ωB97M-V/SMD//B3LYP-D4 with no outer waters run on aqueous conversion of [In(HP2O7)(OH)(H2O)3]⁻ (octahedral, singlet, ligand bound by 2 phosphoryl O, protonated at phosphoryl O) to [In(H2P2O7)(OH)2(H2O)2]⁻ (octahedral, singlet, ligand bound by 2 phosphoryl O, protonated at phosphoryl O ×2), balanced by liquid water; ligand, in any protonation state: pyrophosphate (remark: not checked against measurements) finished: standard Gibbs energy change at 25 °C = 2.0 kJ/mol
r2SCAN-D4/SMD//B3LYP-D4 with no outer waters run on aqueous conversion of [Ni(NO3)3(H2O)3]⁻ (octahedral, triplet, ligand bound by 3 O) to [Ni(NO3)3(H2O)2]⁻ (octahedral, triplet, ligand bound by 4 O), balanced by liquid water; ligand, in any protonation state: nitrate (remark: not checked against measurements) finished: standard Gibbs energy change at 25 °C = 3.9 kJ/mol
ωB97M-V/SMD//B3LYP-D4 with 12 explicit outer waters and a learned potential's vibrations run on the aqueous conversion of [Fe(OH)2(H2O)4] (octahedral, quintet) to [Fe(OH)2(H2O)3] (trigonal bipyramidal, quintet), balanced by liquid water (remark: not checked against measurements; unsure by about 10 kJ/mol) finished: standard Gibbs energy change at 25 °C = 2.0 kJ/mol
PBE0-D3(BJ)/SMD//B3LYP-D4 with no outer waters run on the aqueous conversion of [Pb(C2O4)(H2O)2] (distorted seesaw, singlet, ligand bound by 2 carboxyl O) to [Pb(C2O4)(H2O)3] (square pyramidal, singlet, ligand bound by 2 carboxyl O), balanced by liquid water; ligand, in any protonation state: oxalate (remark: not checked against measurements) finished: standard Gibbs energy change at 25 °C = 5.7 kJ/mol
ωB97M-V/SMD//B3LYP-D4 with no outer waters run on aqueous conversion of [CdF2(OH)(H2O)]⁻ (distorted tetrahedral, singlet) to [CdF2(OH)]⁻ (trigonal planar, singlet), any H2O consumed or released counted as liquid water (remark: not checked against measurements) finished: standard Gibbs energy change at 25 °C = 10.1 kJ/mol
PBE0-D3(BJ)/SMD//B3LYP-D4 with no outer waters run on aqueous conversion of [WO2F2(OH)(H2O)]⁻ (distorted octahedral, singlet) to [WO2F2(OH)]⁻ (trigonal bipyramidal, singlet), any H2O consumed or released counted as liquid water (remark: not checked against measurements) finished: standard Gibbs energy change at 25 °C = -1.5 kJ/mol
PBE0-D3(BJ)/SMD//B3LYP-D4 with no outer waters run on aqueous conversion of [TiF(H2O)5]³⁺ (octahedral, singlet) to [TiF(H2O)7]³⁺ (dodecahedral, singlet), any H2O consumed or released counted as liquid water (remark: not checked against measurements) finished: standard Gibbs energy change at 25 °C = 31.2 kJ/mol
ωB97M-V/SMD//B3LYP-D4 with no outer waters run on the aqueous conversion of [TiCl(OH)3(H2O)2] (distorted octahedral, singlet) to [TiCl(OH)3] (tetrahedral, singlet), balanced by liquid water (remark: not checked against measurements) finished: standard Gibbs energy change at 25 °C = 0.6 kJ/mol